Computed values

Q: What does ωB97M-V//ωB97X-D3(BJ) give for the electron-impact fragmentation of ClOF gas into the cation ClF⁺ and the atomic anion O⁻ (remark: not checked against measurements)?
A: The 0 K thermochemical threshold energy is 12.71 eV.

Task: estimate the scalar-relativistic r²SCAN result for an isolated pair of neutral V and Ba atoms (lowest electronic state found, head-on collision, by centre-of-mass energy) (remark: not checked against measurements; r2SCAN's free V atom has a configuration that isn't the lowest in CCSD(T)).
Answer: closest-approach distance at 1 eV 2.014 Å, closest-approach distance at 3 eV 1.880 Å, closest-approach distance at 10 eV 1.657 Å, closest-approach distance at 30 eV 1.408 Å and closest-approach distance at 100 eV 1.117 Å

Task: estimate the r²SCAN-D4//ωB97X-D3(BJ) result for the gas-phase dissociative electron attachment e⁻ + InCl3(NCMe) → InCl3⁻ + MeCN (NCMe: acetonitrile) (remark: not checked against measurements).
Answer: 0 K thermochemical threshold energy -1.59 eV

Q: What does ωB97X-D3(BJ) give for the gas-phase ligand-exchange reaction MoOF₄ + BH₃ → MoH(O)F₃ + BH₂F?
A: The B-F distance (new bond, second product) is 1.32 Å, the BO_Mayer(B–F) of the new bond in product 2 is 1.21 and the Hirshfeld charge at the B center of the second product is 0.26 e.

Q: What does ωB97X-D3(BJ) give for gaseous Ni(EtCp)2 (name: bis(ethylcyclopentadienyl)nickel)?
A: The q_Hirshfeld(Ni) is 0.22 e, the Hirshfeld charge on each ethylcyclopentadienyl ligand is -0.11 e, the net Hirshfeld spin population at the Ni site is 1.33 and the Hirshfeld spin population on each ethylcyclopentadienyl ligand is 0.34.

Q: What does r²SCAN+rVV10 give for the Sn_Mo defect in 2H-molybdenum diselenide?
A: The nearest-neighbor Sn-Se distance (charge state +1) is 2.65 Å, the Sn dopant offset from the lattice site at q = +1 is 0.07 Å, the nearest-neighbor Sn-Se distance (charge state 0) is 2.64 Å, the Sn dopant offset from the lattice site at q = 0 is 0.06 Å, the nearest-neighbor Sn-Se distance (charge state -1) is 2.62 Å and the Sn dopant offset from the lattice site at q = -1 is 0.10 Å.

Task: estimate the rev-vdW-DF2 result for a single O_Si defect 0.6 Å beneath the Si-terminated (111) surface of C54-TiSi₂ (axes a < b < c, O relaxes off the site) (remark: the clean surface is partly reconstructed).
Answer: height h of O above the top atoms of the bare surface -0.52 Å, off-site displacement of O 0.95 Å, nearest O–Ti separation 1.93 Å, O Bader charge -1.17 e and max. host atom displacement 0.55 Å

Task: estimate the r²SCAN+rVV10 result for the Cl_As defect in ordered In₀.₇₅Al₀.₂₅As [P4̄3m] (an ordered alloy).
Answer: QTAIM charge of the Cl atom with the defect in the +2 charge state -0.81 e and QTAIM charge of the Cl atom with the defect in the 0 charge state -0.87 e

Q: What does HSE06 hybrid DFT give for an In dangling bond (backed by two As and one O) with added H near the interface of HfO2 on In-terminated InAs(001) (0.2 Å into the InAs from interface 1, the upper cation-terminated (001) face of InAs against HfO2) (remark: one site in one model)?
A: The total spin moment in charge state 0 is 0.00 μB.

Task: estimate the r²SCAN + T-matrix and Boltzmann transport result for Be on Zn's site in zinc-blende ZnSe [F-43m] (neutral, 1e20 defects/cm³) (remark: this method missed its lab check; a lower structure may have been missed; this charge state may not be the stable one).
Answer: average phonon-defect scattering rate at 0.5 THz due to the mass difference only 0.013 ns⁻¹, average phonon-defect scattering rate at 1 THz due to the mass difference only 0.24 ns⁻¹, average phonon-defect scattering rate at 1.5 THz due to the mass difference only 1.7 ns⁻¹, average phonon-defect scattering rate at 2 THz due to the mass difference only 9.1 ns⁻¹ and average phonon-defect scattering rate at 3 THz due to the mass difference only 48 ns⁻¹

Task: estimate the r²SCAN on r²SCAN+rVV10 geometries result for a Si atom (in C4H12NOSi; bonded to O, N and C, and to O of the surface) of the adsorbed product of the step O-SiMe2(NMe2)* + N2O → O-SiMe(NMe2)(OMe)* + N2 (earlier: SiMe2(NMe2)2 binds at O-H and loses NMe2 as HNMe2) on α-cristobalite SiO2(101) with 4.9 single silanols per nm² (coverage 0.61 per nm²) (remark: the product may have lower forms).
Answer: initial-state Bader charge of Si (no core hole) 3.07 e, Q_Bader of Si (final state, incl. core-hole charge) 2.88 e and adsorbate's uptake of Bader electrons in response to core ionisation (overstates the charge transfer) 0.22

Task: estimate the DD-r²SCAN result for Mg on Zn's site next to interstitial F in InGaZnO4 [P2/m] (with its cations ordered, in its lowest form at each charge) (remark: not checked against measurements).
Answer: trace of the relaxation volume tensor for q = -1, EF at the VBM 5.5 Å3, charge-state -1 relaxation volume, Fermi level pinned to the conduction band edge 1.8 Å3, biaxial strain coefficient of the formation energy ((001) plane, tensile strain positive) in charge state -1, Fermi energy at the valence-band maximum -226 meV/% and formation energy strain slope, uniaxial tension ∥ [100], q = -1, EF − E_VBM = 0 -52 meV/%

Task: estimate the PBEsol on HSE06 geometries result for interstitial H (charge +1; at the interface at the C face (000-1) of 4H-SiC; nearest its centre are H at 0.0 Å, C at 1.1 Å and Si at 1.8 Å) in a stack of SiO2 on the polar faces of 4H-SiC (remark: atoms' shifts narrowly missed their lab check; one small model of the interface).
Answer: initial-state O 1s binding energy shift due to the defect, for a single atom 2.7 Å from the defect centre 0.64 eV, initial-state C 1s binding energy shift due to the defect, for a single atom 2.8 Å from the defect centre 0.73 eV, initial-state C 1s binding energy shift due to the defect, for a single atom 2.9 Å from the defect centre 0.55 eV, initial-state Si 2p binding energy shift due to the defect, for a single atom 2.9 Å from the defect centre 0.85 eV, initial-state O 1s binding energy shift due to the defect, for a single atom 3.0 Å from the defect centre 0.78 eV and initial-state Si 2p binding energy shift due to the defect, for a single atom 3.2 Å from the defect centre 0.51 eV

Q: What does PBE0-D3(BJ) give for gaseous PMe2(NH2)?
A: The dipole moment of the molecule, μ is 1.66 D, the E(HOMO) is -6.45 eV, the calculated HOMO-LUMO energy gap is 6.21 eV, the ZPE is 266.8 kJ/mol, the S°(298 K) is 327 J/(mol K) and the harmonic frequency of the strongest IR band is 484 1/cm.

Q: What does r2SCAN meta-GGA give for (100) cleavage with P replacing Si atoms at the fracture plane in silicon [Fd3̄m] (1.69 P per nm² or 1 per 4 primitive cells of the plane, neutral cell, cut between atomic planes 1.36 Å apart)?
A: The unrelaxed separation energy at an opening displacement of 0.25 Å is 0.248 J m-2, the unrelaxed separation energy at an opening displacement of 0.45 Å is 0.733 J m-2, the unrelaxed separation energy at an opening displacement of 0.65 Å is 1.357 J m-2, the unrelaxed separation energy at an opening displacement of 0.9 Å is 2.122 J m-2, the unrelaxed separation energy at an opening displacement of 1.4 Å is 3.205 J m-2 and the unrelaxed separation energy at an opening displacement of 2.2 Å is 3.994 J m-2.

Q: What does r²SCAN-D4/SMD//B3LYP-D4 give for the aqueous cleavage of the Ga-O bond of Ga(OH)2(H2O)-OZn(OH)(H2O)2 (a cluster model of an oxide of In, Ga, Zn or Sn, such as IGZO or ITO) by water (3 further explicit waters, in pure water, hydrolysis) (remark: this method missed its lab check; the metal has fewer neighbors than in many solids, so may react far more easily than its film; the metal may hold too few waters; ωB97M-V's barriers on metals are below measured ones; forms with a further bridge, which can be much lower, were left out)?
A: The overall free-energy barrier ΔG‡ (25 °C, largest climb from the reactants or any earlier minimum) is 46.0 kJ/mol and the per-bond log10 TST rate (rate in s⁻¹) in water alone at T = 25 °C is 4.7.